compound & theory & remark & result \\
\hline
a-SiON (40.2 at.% Si, 18.5 at.% O and 41.3 at.% N) & r2SCAN with HSE06's shift & a learned potential made the glass & theoretical Tauc-plot optical bandgap 4.95 eV; RI at 633 nm 1.865 \\
amorphous aluminum hafnium titanium silicon oxide (Al₀.₅₇Hf₀.₁₅Ti₀.₁₅Si₀.₁₃O₁.₇₁₅) & r2SCAN+rVV10 & a learned potential made the glass & material density 4.234 g/cm3; tensile modulus 129 GPa; mean coordination of the cations 4.91; average distance between bonded atoms 1.872 Å; formation energy -3.26 eV/atom \\